Computed values

an adlayer of Cp on Al/Cu-terminated θ-CuAl2(101), 1.88 nm² cell / r2SCAN+rVV10//rev-vdW-DF2 (remark: not checked against measurements) / average formation energy per adsorbate at a coverage of 0.5 nm⁻², relative to gas-phase CH₄ and H₂: 5.79 eV / average formation energy per adsorbate at a coverage of 1.1 nm⁻², relative to gas-phase CH₄ and H₂: 5.81 eV / average formation energy per adsorbate at a coverage of 1.6 nm⁻², relative to gas-phase CH₄ and H₂: 5.82 eV / average formation energy per adsorbate at a coverage of 2.1 nm⁻², relative to gas-phase CH₄ and H₂: 5.84 eV / average formation energy per adsorbate at a coverage of 3.2 nm⁻², relative to gas-phase CH₄ and H₂: 6.05 eV / average formation energy per adsorbate at a coverage of 4.3 nm⁻², relative to gas-phase CH₄ and H₂: 6.20 eV
non-crystalline GeS₂, reaction S-S + NH3 → S-NH2 + H-S of one molecule with one S-S bond, lowest found in a search over such bonds / r2SCAN on r2SCAN+rVV10 geometries (remark: barely checked against measurements; a learned potential made the glass; probably about 0.2 eV too low, to judge by coupled cluster on molecules) / transition state energy E_TS (referenced to the free gas and pristine glass): 0.67 eV
O solute at the Σ5 (210)[001] STGB in bcc W, 1.11 solute atoms per nm² / DFT (PBEsol) (remark: the same calculation in r2SCAN missed its lab check) / ΔE_seg of the lowest-energy segregation site vs. the most stable bulk W site (negative = favourable): -3.22 eV
surface formed when 4.7 Br atoms per nm² are added to clean Ge(100) with p(2×2) dimer buckling, recoil ejection of Br from the surface, kick along the outward normal to the Br atom, which has 1 Br-Ge bond to the surface and is outermost, 1.28 nm² cell at 0 K / r2SCAN molecular dynamics (remark: not checked against measurements) / outward kinetic energy of the emitted bromine atom far from the surface, estimated for a recoil of 3.774 eV: 0.22 eV / outward kinetic energy of the emitted bromine atom far from the surface, estimated for a recoil of 4.576 eV: 1.09 eV
a shorted capacitor of polar (Pca21) Hf0.5Zr0.5O2 (001) between CoAl(110) electrodes, 8 cation planes thick, ordered alloy, CsCl-type CoAl strained to fit the film, abrupt single-domain model, polarization counted from cubic fluorite / PBEsol with a finer k-mesh on r2SCAN+rVV10 geometries (remark: the same calculation in r2SCAN+rVV10 missed its lab check; the electrode is strained by up to 6.9%; sensitive to spin; includes any change in the interface's bonding) / change in the interfacial barrier E_C − E_F on ferroelectric switching (P away from minus toward the electrode): -1.10 eV
cubic scandium oxide (No. 206), Mg_Sc–Mg_Sc complex, in its lowest form at each charge / HSE06 hybrid DFT (remark: not checked against measurements) / ΔE^f (q = 0, hydrostatic, ΔV/V_0 = -1.5%): -39 meV / ΔE^f (q = 0, hydrostatic, ΔV/V_0 = +1.5%): 27 meV / strain-induced change in formation energy of the defect in charge state 0, most favourable orientation, (001) biaxial strain of -2%: -298 meV / strain-induced change in formation energy of the defect in charge state 0, most favourable orientation, (001) biaxial strain of +2%: -106 meV / formation enthalpy change of the defect in charge state 0 with uniaxial loading along [110] to -1% strain, preferred orientation: -102 meV / formation enthalpy change of the defect in charge state 0 with uniaxial loading along [110] to +1% strain, preferred orientation: -24 meV
near-interface V_Si in the HfO₂/SiO₂/Si(001) gate stack, 4.4 Å into the Si from interface 1, the upper (001) face of Si against SiO2, at a site bonded to 4 Si, Fermi level at the VBM of Si, against Si / HSE06 hybrid DFT (remark: one site in one model; the defect moves or rebonds away from this site; not checked against measurements) / E^f (q = -2): 5.67 eV
(111) face of bare iridium, ordered monolayer of the carboxylic acid C7H6O2 (R-COOH → RCOO* + ½ H2, R = phenyl), 3.93 molecules per nm², 2 per cell / optB88-vdW on rev-vdW-DF2 geometries (remark: not checked against measurements; a thicker slab probably binds a little more strongly) / grafting energy per molecule from the vapour onto the ungrafted surface (favourable when negative): -1.31 eV
α-cristobalite SiO2(101) with 4.9 single silanols per nm², reaction In-O-H* + GaMe3 → In-O-GaMe2* + CH4 (next cycle's ligand exchange; following O-H* + InMe3 → O-InMe2* + CH4 and then O-InMe2* + H2O → O-InMe(OH)* + CH4 and then O-InMe(OH)* + H2O → O-In(OH)2* + CH4; the grafted In is bonded to one O and one OH of the surface), 1.63 nm² cell / r2SCAN+rVV10 (remark: the starting surface has a lower form) / theoretical initial band gap E_g of the thin slab with its surface states: 5.02 eV / theoretical E_LUMO − E_HOMO of the thin slab after the step (surface states counted, any volatile product removed): 3.67 eV
hexagonal gallium nitride, Mn_Ga–Fᵢ complex, charge +1, spin 1, about Cs symmetry, nucleus: N with 1 Mn at 1.91 Å and 3 Ga at 1.94 to 2.06 Å, 1.91 Å from the atom with the most spin / HSE06 hybrid DFT (remark: may be spin-contaminated) / ¹⁴N principal hyperfine coupling constant (smallest in magnitude): 0.42 MHz / ¹⁴N A-tensor eigenvalue of intermediate magnitude: 1.43 MHz / A(¹⁴N) principal value (largest in magnitude): -15.1 MHz / core contribution to A_iso(¹⁴N): 6.08 MHz
solid Sc(thd)3, molecular crystal, space group C2/c, 4 formula units per primitive cell, an ordered model of a disordered crystal / rev-vdW-DF2 / density: 1.075 g/cm³ / unit cell dimension along the unique axis: 17.334 Å / lowest optical phonon frequency at Γ: 18 1/cm
amorphous Ga₂O₃ (a-Ga₂O₃), O atom (bonded to 3 Ga; 3.24 Å from the defect) at an O vacancy (charge 0; the missing O was bonded to 3 Ga; nearest metals Ga at 1.6 Å, Ga at 1.6 Å, Ga at 2.7 Å, Ga at 3.1 Å and Ga at 3.6 Å) / r2SCAN meta-GGA (remark: such values missed their lab check; a learned potential made the glass) / ¹⁷O QCC (C_Q): 6.50 MHz / quadrupolar asymmetry parameter η_Q: 0.78
zinc-blende gallium arsenide, Pt_Ga defect, charge +1, no free-carrier scattering, 1e20 defects/cm³ / r2SCAN + T-matrix and Boltzmann transport (remark: this method missed its lab check on dopants that give free carriers; the defect's scattering is probably a little low; rough, as its electronic state depends on the k-points; rough, as its distortion may be an artifact of one k-point; sensitive to a small gap between the defect's levels) / mean phonon-defect scattering rate at 0.5 THz (force-constant perturbation only): 3.1 ns⁻¹ / mean phonon-defect scattering rate at 1 THz (force-constant perturbation only): 280 ns⁻¹ / mean phonon-defect scattering rate at 1.5 THz (force-constant perturbation only): 99 ns⁻¹ / mean phonon-defect scattering rate at 2 THz (force-constant perturbation only): 56 ns⁻¹ / mean phonon-defect scattering rate at 3 THz (force-constant perturbation only): 71 ns⁻¹ / mean phonon-defect scattering rate at 4 THz (force-constant perturbation only): 12 ns⁻¹
cubic CoSi₂ (cobalt disilicide) (No. 225), Nb_Si defect, rich limits set by the pure elements or spontaneous vacancies, ignoring other compounds / RPBE on r2SCAN geometries (remark: not checked against measurements) / heat of solution of bulk niobium at the Co-rich limit: -0.19 eV / heat of solution of bulk niobium at the Si-rich limit: 0.43 eV
TiN(100) (clean surface), surface Ti atom (bonded to 5 N, and to Cl of the adsorbate; 0.1 Å above the adsorbate-free surface's top heavy atom) beside the adsorbed product of the step TaCl5 → TaCl4* + Cl*, coverage 0.86 per nm² / r2SCAN on r2SCAN+rVV10 geometries (remark: the product may have lower forms) / ground-state QTAIM charge of Ti: 1.94 e / Bader charge on core-ionised Ti, counting the hole's positive charge: 1.56 e
cubic NbC (niobium carbide) (No. 225), Y diffusion by exchange with a vacancy, on Nb's site, paired with a vacancy of Nb / PBEsol on r2SCAN geometries (remark: not checked against measurements; the ideal crystal is unstable in this method; activation energies built on it missed their lab check) / migration energy for three-dimensional diffusion: 5.17 eV / maximum saddle-point energy of the dopant-moving jumps, with the lowest dopant–vacancy pair as zero: 4.45 eV
β-Si3N4 (P63/m), Mg on Si's site next to Mg on Si's site, charge -2, atom: Mg with 4 N at 1.92 to 2.04 Å, part of the defect / r2SCAN meta-GGA / Mg Bader charge q (ground state): 1.61 e
PtF₆···HN(CH₃)₂ reactant complex on the gas-phase protonolysis pathway to Pt(N(CH₃)₂)F₅ + HF, triplet / ωB97X-D3(BJ) / platinum–fluorine distance for the bond that the reaction cleaves: 1.97 Å / Mayer bond order of the reaction's scissile Pt–F bond: 0.55 / hydrogen–nitrogen distance for the bond that the reaction cleaves: 1.06 Å / Mayer bond order of the reaction's scissile H–N bond: 0.83 / d(Pt–N) for the bond formed by the reaction: 3.51 Å / platinum-nitrogen bond order from Mayer analysis for the bond that the reaction forms: 0.00
loss of H⁺ from the neutral complex [La(C₂H₅O₇P₂)(H₂O)₅] to give [La(C₂H₄O₇P₂)(H₂O)₅]⁻ in water, ligand, in any protonation state: 1-hydroxyethane-1,1-diphosphonate / PBE0-D3(BJ)/SMD//B3LYP-D4 with 12 explicit outer waters (remark: the same calculation in ωB97M-V/SMD missed its lab check; the method's mean absolute error on like measurements is 2.2 log units) / −log K_a at 25 °C: 4.4
Al-terminated Ni₂Al₃(101̄1) slab with adsorbed Me-amd, 1.21 nm² cell, Me-amd: N,N'-dimethylacetamidinate / rev-vdW-DF2 (remark: a forced packing, past saturation) / Φ at 5.0 adsorbates per nm²: 2.31 eV / average net Bader charge on each adsorbate at 5.0 nm^-2: -0.94 e
hexagonal AlTa₂C (No. 194), vanadium interstitial defect / optB86b-vdW on r2SCAN geometries (remark: not checked against measurements) / heat of solution of V from bulk vanadium: 2.46 eV
gaseous TiEtCl, name: chloro(ethyl)titanium / binary-encounter-Bethe (BEB) theory on G0W0 levels//ωB97X-D3(BJ) (remark: not checked against measurements) / electron-impact ionisation rate coefficient for Maxwellian electrons at kT = 2 eV: 7.4e-16 m³/s / electron-impact ionisation rate coefficient for Maxwellian electrons at kT = 3 eV: 4.7e-15 m³/s / electron-impact ionisation rate coefficient for Maxwellian electrons at kT = 5 eV: 2.5e-14 m³/s / electron-impact ionisation rate coefficient for Maxwellian electrons at kT = 10 eV: 1.1e-13 m³/s
Ti(N(CH3)2)2Cl2 adsorbed on Al-terminated γ-TiAl(110) precovered with 7.3 Cl per nm², 1.37 nm² cell / optB88-vdW//rev-vdW-DF2 (remark: the same calculation in rev-vdW-DF2 missed its lab check on clean surfaces; the surface itself rearranges; the layer rearranges into a lower form than its reference; the layer has a lower arrangement that the search missed; the search may have missed a lower arrangement of the layer; may include a further rebuilding of the surface; the layer is metastable) / binding energy to the surface (negative if bound): -1.13 eV
the aqueous oxidation of the Si-H bond of Si(SiH3)(OH)2-H (a cluster model of silicon) by H2O2 with HCl, 3 further explicit waters, etchant at 1 mol/L, its parts already together, an alternative to the lowest path found, one-step oxidation / ωB97M-V/C-PCM//B3LYP-D4 (remark: this method missed its lab check; probably too high, as this functional overestimates saddles with a long O-O bond) / Gibbs energy of activation at 25 °C taken as the largest increase from the reactants or any preceding minimum: 116.8 kJ/mol